DFT results

Calculations on tetragonal Mg2Pt in P4/nmm with r2SCAN, from the optical spectrum yield a Drude plasma frequency of 6.13 eV. Calculations on CsZrBrCl6 in P-1 with r2SCAN+rVV10 yield a net spin moment of 0.00 μ_B/atom. Calculations on monoclinic Ti2NbO2N3 in C2/m with DFT-r2SCAN yield an electronic dielectric constant of 9.04, a wavenumber of the lowest optical phonon at the Γ point of 122 cm-1, a max. Gamma-point phonon frequency (incl. LO/TO splitting) of 849 cm-1, a lowest polar phonon frequency of 122 cm-1 and a static birefringence Δn(0) of 3.05. Calculations on monoclinic BaAl2Si2O8 in C2/c with DFT-r2SCAN yield a calculated band gap of 5.53 eV. With DD-r2SCANH with spin-orbit coupling, we obtain for monoclinic GeF3 in P21 a DD-r2SCANH minimum direct gap minus fundamental gap of 0.00 eV. Calculations on AlWO4 in C2/m with DFT-HSE06 yield a formation energy from the elements of -2.52 eV/atom. Calculations on tetragonal KAg2Sn2 in I4/mmm (wavelength: 633, thickness: 10) with PBEsol, for the best-conducting or the mean polarisation yield a lowest plasmon energy for the most conductive or the average polarisation of 3.52 eV. With r2SCAN with spin-orbit coupling, we obtain for trigonal NaBaLaI6 in P3 a r2SCAN+SOC band gap of 2.29 eV. With DFT-r2SCAN, we obtain for Cu(AsF6)F in Imma a formation energy from the elements of -2.13 eV/atom. Calculations on tetragonal ordered Cd0.5Zn0.5Te in P-4m2 with DFT-r2SCAN yield a net spin moment of 0.00 μ_B/atom. With r2SCAN+rVV10, we obtain for orthorhombic ZnSO4 in Cmcm a static dielectric constant ε_0 of 9.2. With DFT-HSE06, we obtain for Tl3In2F7 in P312 a calculated band gap of 3.07 eV.